Computed values

MgO in Fm-3m, N on O's site next to a vacancy of O, charge 0, spin 1/2, about C2v symmetry, nucleus: Mg with 5 O at 2.02 to 2.10 Å, 3.12 Å from the atom with the most spin, mean of 2 alike / PBEsol on HSE06 geometries (remark: the isotropic part lacks core polarization) / isotropic HFCC of magnesium-25: -13.6 MHz / axial component b of the ²⁵Mg hyperfine tensor (A$_{∥}$ = A$_{iso}$ + 2b): -1.31 MHz